DFT results

r²SCAN with semicore states gives a Zn atom (bonded to 4 O at 1.94 to 2.02 Å) in amorphous indium-zinc oxide (1:5 In:Zn) (quenched, defect-free, sample ID 2) (remark: such values missed their lab check; a learned potential made the glass) a ⁶⁷Zn quadrupolar coupling constant C_Q of 15.9 MHz.